{"compound": "Cu2Mn3Se4", "space_group": "Pna2_1, orthorhombic", "method": "DFT (r2SCAN)", "maximum local moment m_max [μ_B]": 4.35, "saturation magnetisation μ_0M_s [T]": 0.00, "energy advantage of parallel spin alignment over the best alternative arrangement [meV per magnetic atom]": -138}